Simulation summary

With r2SCAN, we obtain for triclinic Rb4CuSi2O7 (#2) a root mean square displacement (RMSD) of Si along the crystallographic a axis at 298 K of 0.102 Å, a Si rms displacement from equilibrium along b, ⟨u_b²⟩^(1/2), at 298 K of 0.106 Å, a u_rms,∥c(Si, 298 K) of 0.105 Å, a root mean square displacement (RMSD) of O along the crystallographic a axis at 298 K of 0.137 Å, an O rms displacement from equilibrium along b, ⟨u_b²⟩^(1/2), at 298 K of 0.139 Å and a u_rms,∥c(O, 298 K) of 0.141 Å.
With r²SCAN+rVV10, we obtain for orthorhombic Cs2HgSe2 (#55) a root mean square displacement (RMSD) of Cs along the crystallographic a axis at 298 K of 0.186 Å, a Cs rms displacement from equilibrium along b, ⟨u_b²⟩^(1/2), at 298 K of 0.165 Å, a u_rms,∥c(Cs, 298 K) of 0.174 Å, a root mean square displacement (RMSD) of Hg along the crystallographic a axis at 298 K of 0.169 Å, a Hg rms displacement from equilibrium along b, ⟨u_b²⟩^(1/2), at 298 K of 0.181 Å and a u_rms,∥c(Hg, 298 K) of 0.176 Å.